Computed values

Compound	Symmetry	Theory	Weak magnetisation μ0M [mT]
manganese tellurite	Pnma	r²SCAN	11.8
chromium(III) fluoride	P4_2/mnm	r2SCAN+U	0.1
MgTiMo2O6	Imm2	r²SCAN	16.5
CaReO3	Pnma	r²SCAN	26.5
calcite-type iron borate	-	r2SCAN+U	16.4